First-principles data

Cu<sub>2</sub>InGaO<sub>4</sub> (copper indium gallium oxide) (P-3m1, No. 164), Sn atom occupying a Ga lattice site, site fraction 1/4
functional: DFT (PBE)
substitution energy E<sub>sub</sub>: 1.10 eV

wurtzite carborundum, (11-20) facet, film thickness: 6.2 Å, termination: H
functional: DFT (PBEsol)
calculated band gap: 3.25 eV
lab value: bulk SiC (2H, P63mc): band gap = 3.3 eV (indirect)

zinc-blende GaSb (F-43m), (110) surface, 12.8 Å film
functional: WC
electron affinity χ: 4.07 eV
lab value: electron affinity = 4.06 eV (single crystal, (110) face, photoelectric threshold minus gap)

LuLaTe6, neutral Te vacancy (next to 2 Lu and 4 Te) in a sheet, 32-atom cell
functional: DFT (PBE)
remark: doubtful
work function: 5.00 eV

MgSbSe3, sheet
functional: revPBE+D3(BJ)
electron affinity χ: 5.16 eV

MoRuP (molybdenum ruthenium phosphide) (P-62m, No. 189), (10-10) facet, slab thickness = 21.0 Å
functional: DFT (PBE)
work function: 4.07 eV

C1 Ge2 Sn3 (P3m1, No. 156), neutral Ge self-interstitial, 24-atom host supercell
functional: DFT (PBEsol)
density of states within about 0.4 eV of the Fermi energy: 0.279 states/eV per atom

Al1 In2 N1 Sb2 (I-4m2, No. 119), (100) facet, slab thickness = 6.2 Å
functional: PET-OMAD-S (machine-learned potential)
surface energy: 0.54 J m-2

Ge5 Pb1 Si4 (I-4m2, No. 119), As atom occupying a Ge lattice site (site 1 of 3), site fraction 1/25
functional: GFN1-xTB (tight binding)
density of states within about 0.4 eV of the Fermi energy: 0.123 states/eV per atom

BaNa<sub>2</sub>S<sub>2</sub> (barium sodium sulfide) (P-3m1, No. 164), (11-20) facet, slab thickness = 11.4 Å
functional: MACE-MPA-0 (machine-learned potential)
surface energy: 0.51 J m-2

Al2GaInN4 (I-4), substitutional tin on the aluminum site (site 2 of 2), 1 in 8
functional: PBE+D3(BJ)
remark: doubtful: it includes the strain energy of another functional's geometry
substitution energy E<sub>sub</sub>: 4.63 eV

Cu<sub>2</sub>InAlO<sub>4</sub> (copper indium aluminum oxide) (P-3m1, No. 164)
functional: DFT (PBEsol)
static k value: 9.5

Ni-Ti compound NiTi<sub>2</sub> (Fm-3m, No. 225), Mn atom occupying a Ni lattice site, site fraction 1/8
functional: DFT (PBEsol)
length of lattice vector a: 5.767 Å
mean distance between the dopant and its 8 nearest neighbours: 2.454 Å
ΔV<sub>atom</sub>/V<sub>atom</sub>: -0.051 %

C1 Ge5 (P3m1, No. 156)
functional: DFT (r2SCAN)
length of lattice vector a: 3.780 Å
c lattice constant: 9.321 Å

bcc molybdenum, (110) facet, slab thickness = 13.4 Å
functional: PBE+rVV10L
remark: doubtful: it includes the strain energy of another functional's geometry
surface energy: 3.24 J m-2
lab value: Mo (Im-3m): mean surface energy = 1.96 J/m² (solid at melting point)

TaVO<sub>5</sub> (tantalum vanadium oxide) (P2<sub>1</sub>/m, No. 11)
functional: DFT (r2SCAN)
heat of formation: -2.75 eV atom⁻¹

SnGeSi8C10 (Pm)
functional: PBE0
remark: doubtful: it includes the strain energy of another functional's geometry
energy of mixing ΔE<sub>mix</sub> (reference states: SnSi<sub>4</sub>C<sub>5</sub> and GeSi<sub>4</sub>C<sub>5</sub>, both in space group R3m): 0.214 meV/atom

Zr2Sn2S7Se (P3m1)
functional: PBE+D3(BJ)
remark: doubtful
ε<sub>∞</sub> (isotropic average): 9.553
orientationally averaged refractive index in the long-wavelength limit: 3.091

Au-Pd-Sn compound Au<sub>2</sub>PdSn<sub>3</sub> (P-3m1, No. 164), Zn atom occupying a Pd lattice site, doped with 16.7% zinc
functional: DFT (PBEsol)
density of states within about 0.4 eV of the Fermi energy: 0.377 states/eV per atom

CaMnSi (P4/nmm)
functional: DFT (LDA)
remark: doubtful: it includes the strain energy of another functional's geometry
heat of formation: -0.36 eV atom⁻¹

Cl1 F1 Li2 (P3m1, No. 156), (11-20) facet, slab thickness = 14.2 Å
functional: r²SCAN0+D4
calculated band gap: 7.92 eV

antifluorite Rh<sub>2</sub>As, Sb atom occupying an As lattice site, site fraction 1/8
functional: PET-OMat-S (machine-learned potential)
substitution energy E<sub>sub</sub>: 0.60 eV

RhSi (rhodium monosilicide) (P2<sub>1</sub>/c, No. 14), (001) facet, slab thickness = 5.1 Å
functional: DFT (PBEsol)
density of states within about 0.2 eV of the Fermi energy: 0.454 states/eV per atom

InAl<sub>2</sub>As<sub>3</sub> (indium aluminum arsenide) (I-4m2, No. 119)
functional: DFT (PBEsol)
mean atomic volume: 24.6 Å³ per atom